## NiCu2Al in #139, (100)-oriented surface, thickness t = 5.3 Å
AM05 results
remark: doubtful: it includes the strain energy of another functional's geometry
surface formation energy: 2.33 J m-2